Computed values

crystal & theory & remark & result \\
\hline
hexagonal molybdenum mononitride (10$\bar{1}$0)/rhombohedral NaHoS$_{2}$(10$\bar{1}$4) & r²SCAN+rVV10 & this method failed a lab check: work of separation & work of interfacial separation 1.06 J/m^2 \\
cubic xenon(110)/half-Heusler YNiSb(110) & r²SCAN+rVV10 & - & work of interfacial separation 0.274 J/m^2; shortest interatomic distance across the interface 3.35 Å; dipole potential step across the interface -0.950 eV \\